First-principles data

| crystal | space group | case | functional | remark | result |
|---|---|---|---|---|---|
| wurtzite AlN | P63mc | Tc on Al's site, in its lowest form at each charge | HSE | not checked against measurements | lowest principal value of the elastic dipole (positive if it expands the crystal) (charge +1, Fermi level at the valence band top) 3.3 eV; middle principal value of the elastic dipole (positive if it expands the crystal) (charge +1, Fermi level at the valence band top) 4.9 eV; highest principal value of the elastic dipole (positive if it expands the crystal) (charge +1, Fermi level at the valence band top) 6.5 eV |
| Y-doped wurtzite Al0.75Sc0.25N with Y on 16.7% of cation sites | - | (0001) film, equibiaxial strain -3%, one SQS realization (Al28Sc12Y8N48), single polarization domain | GGA-PBEsol | the same calculation in r2SCAN+rVV10 missed its lab check | piezoelectric constant d33,f of a clamped film (along its normal) 8.07 pm/V |
| amorphous In-Zn mixed oxide with a molar In-to-Zn ratio of 2:1 | - | O atom (bonded to 2 In and 3 Zn; 3.24 Å from the defect) at interstitial H (charge +1; as a hydroxyl; nearest metals Zn at 2.4 Å, Zn at 2.5 Å, In at 2.6 Å, In at 2.7 Å and In at 2.9 Å) | HSE06 on r2SCAN geometries | such values missed their lab check; a learned potential made the glass | quadrupole coupling C_Q of ¹⁷O -1.38 MHz |
| amorphous SiO2 with 4.1 OH per nm² | - | reaction [C2H3O2]* + HfCpCl3 → Cl* + [C2H3O2]Hf(C5H5)Cl2 (HfCpCl3 = trichloro(cyclopentadienyl)hafnium) at a full inhibitor layer of acetic acid (bound by AcOH + OH* → C2H3O2* + H2O; 3.4 per nm²), 1.45 nm² cell, gas at 10 Pa | transition-state theory on ωB97M-V//r2SCAN+rVV10 | not checked against measurements; an unconfirmed saddle; one patch of a glass that a learned potential made; the slab has a lower form; with estimated vibrations | log10 of the net rate per site in s⁻¹, ignoring competing reactions (150 °C) -3.1; log10 of the net rate per site in s⁻¹, ignoring competing reactions (250 °C) -3.0; log10 of the net rate per site in s⁻¹, ignoring competing reactions (350 °C) -2.9 |
| CeO2 | Fm-3m | fluorite-type structure, in shear on (001) along [110], other stresses relaxed | r²SCAN | - | strain energy (at 1.4% shear strain) 0.4 meV/atom; strain energy (at 3.5% shear strain) 2.8 meV/atom; strain energy (at 7% shear strain) 11.1 meV/atom; strain energy (at 10.5% shear strain) 24.7 meV/atom; strain energy (at 14% shear strain) 43.3 meV/atom; strain energy (at 17.5% shear strain) 66.1 meV/atom |
| reaction TiCl* + H* → Ti* + HCl* on Al-terminated γ-TiAl(110) | - | - | optB88-vdW//rev-vdW-DF2 | the same calculation in rev-vdW-DF2 missed its lab check; the top lies below the separated reactants or products | activation barrier from the separately adsorbed reactants 2.56 eV |
| HF2⁻-induced splitting of Si(OH)F2-OSiH3 (SiO2 model cluster) at its Si–O bond under aqueous conditions | - | 3 additional explicit H₂O, etchant at 1 mol L⁻¹, alternative pathway (associative) rather than the lowest found | ωB97M-V/C-PCM//B3LYP-D4 | this method missed its lab check | Gibbs energy barrier at 25 °C (largest rise from the reactants or any minimum reached first) 40.9 kJ/mol |
| O2* on the Si-terminated hexagonal MoSi2(10-11) surface | - | - | rev-vdW-DF2 | - | shortest bond from adsorbate O to surface Si 1.69 Å; O-O bond length within the adsorbate 1.52 Å |
| H-transfer step from adsorbed CH3CHCH3 to the W(110) surface, CH3CHCH3* → CH3CCH3* + H* | - | - | r2SCAN+rVV10//rev-vdW-DF2 | not checked against measurements | reaction energy (each species adsorbed separately) -0.70 eV |
| theta-Al2O3 | - | point defect N_O, charge +2, spin 1/2, on the O site with 3 Al at a mean 1.83 Å, about C1 symmetry, nucleus: Al with 5 O at 1.85 to 2.01 Å and 1 N at 2.08 Å, 2.08 Å from the atom with the most spin | r2SCAN on HSE06 geometries | - | quadrupole coupling eQVzz/h of ²⁷Al -2.55 MHz; net spin on the atom (in its Voronoi cell) -0.002 electrons |
| CaInRh | Pnma | DFT-r2SCAN optimised structure, b_0 < a_0 < c_0 | HSE06 + Boltzmann transport with a constant relaxation time | the same calculation in r2SCAN missed its lab check on Hall coefficients for a constant mean free path; a component's sign depends on the scattering that is assumed | ordinary weak-field Hall coefficient at 295 K (negative if electron-like) (field along a) -0.195 ×10⁻¹⁰ m³/C; ordinary weak-field Hall coefficient at 295 K (negative if electron-like) (field along b) -4.00 ×10⁻¹⁰ m³/C; ordinary weak-field Hall coefficient at 295 K (negative if electron-like) (field along c) 0.037 ×10⁻¹⁰ m³/C; ordinary weak-field Hall coefficient at 295 K (negative if electron-like) (averaged over directions) -1.39 ×10⁻¹⁰ m³/C |
| Sn(OH)3 + Cl channel of gas-phase SnCl(OH)3 dissociation | - | - | B2GP-PLYP-D3(BJ)//ωB97X-D3(BJ) | not checked against measurements | bond dissociation energy at 0 K 3.68 eV |
| vacuum-separated HfO2 (-101) slab containing 8 cation layers and constructed from the monoclinic structure (space group P21/c) | - | each surface carrying 3 added H2O per 35 Å² | r2SCAN+rVV10 | not checked against measurements; sensitive to the arrangement of H | mean bond length of O bound to 3 cations (at the face with the higher vacuum level) 2.10 Å; mean Bader charge of O bound to 3 cations (at the face with the higher vacuum level) -1.30 e; mean bond length of OH bound to 1 cation (at the face with the higher vacuum level) 2.11 Å; mean Bader charge of OH bound to 1 cation (at the face with the higher vacuum level) -0.69 e; mean bond length of OH bound to 2 cations (at the face with the higher vacuum level) 2.15 Å; mean Bader charge of OH bound to 2 cations (at the face with the higher vacuum level) -0.68 e |
| bare NiSi(010), in the setting Pnma, whose b is the shortest axis | - | Br atom (bonded to Si of the surface; one of 2 alike) of reacted Br2 (split into 2 × Br (on Si)), coverage 0.89 per nm² | PBEsol ΔSCF on r2SCAN+rVV10 geometries | its lab check passed, but had no case like this; the thin slab distorts; the surface is metastable, as it has a lower form; other products may be lower | core-level Br 3d5/2 binding energy (from the Fermi level, calibrated to one measured line) 68.82 eV |
| diamond cubic Si | Fd-3m | B on Si's site next to Bi on Si's site, charge 0, atom: Bi with 1 B at 2.40 Å and 3 Si at 2.64 Å, part of the defect | PBEsol ΔSCF on r2SCAN geometries | such values missed their lab check, which had only other elements; one k-point can split like atoms by about 0.3 eV; the frozen core may make Bi's shifts too large | core-level Bi 4f binding-energy shift (relative to Bi on Si's site at charge +1) -0.36 eV |
| adlayer of dmpd on Ru(0001) | - | 1.59 nm² cell, dmpd: 2,4-dimethylpentadienyl | RPBE//rev-vdW-DF2 | not checked against measurements; lies above a mixture of thinner and denser layers in rev-vdW-DF2 | mean formation energy per adsorbate (3.1 per nm², against CH4(g) and H2(g)) 8.45 eV |
| clean (100) surface of TiN | - | reaction [C5HF6O2]* + Ru(tmm)(CO)3 → [C5HF6O2]Ru(tmm)(CO)2* + CO (Ru(tmm)(CO)3 = tricarbonyl(trimethylenemethane)ruthenium) at a full inhibitor layer of hexafluoroacetylacetone (enol) (bound by Hhfac → C5HO2F6* + ½ H2; 2.8 per nm²), 1.78 nm² periodic slab model | rev-vdW-DF2//r2SCAN+rVV10 | not checked against measurements; from a constrained structure, not a true saddle; its electronic state is in doubt | activation barrier (from the adsorbed state) 6.15 eV |
| gas-phase dissociative ionization e⁻ + GaMe(SiMe3) → Ga(SiMe3)⁺ + CH3 + 2 e⁻ | - | - | CCSD(T)//ωB97X-D3(BJ) | not checked against measurements | thermochemical threshold energy at 0 K 8.37 eV |
| reduced-density amorphous InGaZnO4 (ρ = 5.24 g cm⁻³) | - | O atom (bonded to 1 In, 1 Ga and 1 Zn; 2.14 Å from the defect) at interstitial H (charge +1; as a hydroxyl; nearest metals Ga at 2.4 Å, Zn at 2.5 Å, Ga at 2.7 Å, Ga at 3.4 Å and Zn at 3.5 Å) | r²SCAN | such values missed their lab check; a learned potential made the glass | quadrupole coupling C_Q of ¹⁷O 4.33 MHz; field-gradient asymmetry η 0.86 |
| gaseous POI2 | - | name: diiodooxophosphorus | ωB97M-V//ωB97X-D3(BJ) | - | I 5p share of the orbital emptied by vertical ionization 44 %; P 3p share of the orbital emptied by vertical ionization 21 %; O 2p share of the orbital emptied by vertical ionization 17 %; P 3s share of the orbital emptied by vertical ionization 14 %; root-mean-square radius of the orbital emptied by vertical ionization 2.2 Å |
| single N-for-O substitution in an amorphous oxide with cation composition In:Ga:Zn = 3:2:1 | - | n-type limit (E_F at the CBM), chemical potentials set by ½N2 and ½O2, original first shell of the O site: Ga at 1.84 Å, In at 2.08 and 2.11 Å | HSE06 (relaxed in HSE06) | a learned potential made the glass; not checked against measurements, and a related check on crystals missed; one site in one model | formation energy (charge +1) 5.15 eV; formation energy (charge 0) 4.61 eV; formation energy (charge -1) 4.36 eV |
| antiparallel bilayer of MoSi2N4 in AbBcBbA CbBaBbC stacking | - | bottom-up stacking notation, uppercase anions | optB86b-vdW | not checked against measurements | interlayer shear mode of rigid layers 9.4 cm-1; interlayer breathing mode of rigid layers 30.8 cm-1 |
| hydroxylated monoclinic ZrO2(-111), with 4.5 bridging OH per nm² | - | reaction O-[C4H12NSi]* + HfCl4 → O-HfCl3* + [C4H12NSi]Cl* at a full inhibitor layer of bis(dimethylamino)dimethylsilane (bound by SiMe2(NMe2)2 + H* → SiC4H12N* + C2H7N; 2.3 per nm²), less one molecule per cell,, 1.33 nm² cell, gas at 10 Pa | transition-state theory on r2SCAN+rVV10 | not checked against measurements; the product can fall back, so it assumes a further step that takes 1 s; with estimated vibrations | log10 of the net rate per site in s⁻¹, ignoring competing reactions (150 °C) -17.2; log10 of the net rate per site in s⁻¹, ignoring competing reactions (250 °C) -13.8; log10 of the net rate per site in s⁻¹, ignoring competing reactions (350 °C) -11.6 |
| capture of a free electron by vapor-phase IrI(CO)3 with dissociation to IrI(CO)2⁻ + CO | - | - | PBE0-D3(BJ)//ωB97X-D3(BJ) | not checked against measurements | thermochemical threshold energy at 0 K -0.54 eV |
| interstitial molecular N2 in amorphous In-Ga-Zn-O with In:Ga:Zn of 5:1:6 | - | at a site beside a void where it rests at charge 0 as an N2 molecule, with N bonded to Zn at 2.13 Å, and N bonded to In at 2.56 Å, Fermi level at the conduction band minimum, against N2 gas | DD-PBE0 | a learned potential made the glass; not checked against measurements; without dispersion; one site in one model | formation energy (charge 0) 1.39 eV |
| Langmuir–Hinshelwood reaction between C6H6* and O* giving cyclo[CCHCHCHCHCH]* and OH* on Mo(110) | - | - | r2SCAN+rVV10//rev-vdW-DF2 | not checked against measurements | reaction energy (each species adsorbed separately) 1.23 eV |
| NiAl | Pm-3m | free-standing 0.74 nm thick (111) film, 9 atomic layers, both faces Al-terminated, with 7.1 Cl atoms/nm² adsorbed in an ordered layer on the top face, 300 K, current along [10-1], by projection on atomic spheres | r²SCAN | - | share of the ballistic conductance (layer 6 from the top, Ni) 25.5 %; share of the ballistic conductance (layer 7 from the top, Al) 2.6 %; share of the ballistic conductance (layer 8 from the top, Ni) 18.8 %; share of the ballistic conductance (layer 9 from the top, Al) 3.8 % |
| Co(CH2CCH2)(CO) adsorbed on the Co (0001) facet | - | - | optB88-vdW//rev-vdW-DF2 | the same calculation in rev-vdW-DF2 missed its lab check | formation energy (against Co(s), CH4(g), H2O(g) and H2(g)) 4.37 eV |
| gas-phase reaction TiCp2HMe → TiCp2 + CH4 | - | - | PBE0-D3(BJ) | - | magnitude of the transition state's imaginary frequency 875 cm-1; Ti-H distance in the transition state (breaking bond) 1.685 Å; Ti-C distance in the transition state (breaking bond) 2.201 Å; C-H distance in the transition state (forming bond) 1.456 Å |
| the aqueous cleavage of the Si-Br bond of Si(SiH3)3-Br (a cluster model of silicon after a halogen's etch) by water (helped by HF) | - | 3 further explicit waters, etchant at 1 mol/L, associative path | DLPNO-CCSD(T)/CBS//B3LYP-D4 plus ωB97M-V/SMD solvation | this method missed its lab check; rough, as its top isn't a saddle | Gibbs energy barrier at 25 °C (largest rise from the reactants or any minimum reached first, even off the path) 42.9 kJ/mol; log10 of the Eyring rate per bond in s⁻¹ (25 °C, 1 mol/L of etchant) 5.3 |
| amorphous In-Zn mixed oxide with a molar In-to-Zn ratio of 1:2 | - | O atom (bonded to 2 In and 3 Zn; 2.81 Å from the defect) at interstitial H (charge -1; as H on metal; nearest metals Zn at 1.5 Å, In at 2.2 Å, Zn at 2.5 Å, In at 2.6 Å and Zn at 2.8 Å) | r²SCAN | such values missed their lab check; a learned potential made the glass; usually not the lowest form at this charge; includes a lasting rearrangement of the glass | quadrupole coupling C_Q of ¹⁷O 2.65 MHz; field-gradient asymmetry η 0.59 |
| Al-doped ZnO (P63mc, 2.78% of Zn sites substituted, 1.2×10²¹ cm⁻³) | - | neutral dopants arranged periodically, fixed undoped r2SCAN cell, without spin-orbit interaction | r²SCAN | the same calculation in HSE06 missed its lab check | rise of the absorption edge (undoped host with as many electrons in rigid bands) 1.353 eV; optical effective mass (undoped host with as many electrons in rigid bands) 0.470 m_e; unscreened plasma energy (undoped host with as many electrons in rigid bands) 1.86 eV |